DFT results

formula & case & functional & remark & isotropic hyperfine coupling a$_{iso}$(¹H) [MHz] & principal value of A(¹H) with the smallest magnitude [MHz] & principal ¹H hyperfine coupling constant of intermediate magnitude [MHz] & ¹H hyperfine coupling tensor principal component (largest in magnitude) [MHz] \\
\hline
amorphous InGaZnO$_4$ with a low mass density of 4.75 g cm⁻³ & H atom (no metal; nearest O at 2.91 and 3.33 Å; H at 0.747 Å) at an O vacancy with two H 3.0 Å away (charge +1; as H2; the missing O was bonded to 1 Ga and 2 Zn; the metals nearest to the vacant site are Ga at 1.8 Å, Zn at 2.6 Å, Zn at 2.8 Å, In at 3.1 Å and Ga at 3.7 Å) & r2SCAN meta-GGA & not checked against measurements; a learned potential made the glass; the structure isn't a minimum in HSE06; this form is never the stable one in HSE06 & 3.0 & 1.4 & 2.0 & 5.5 \\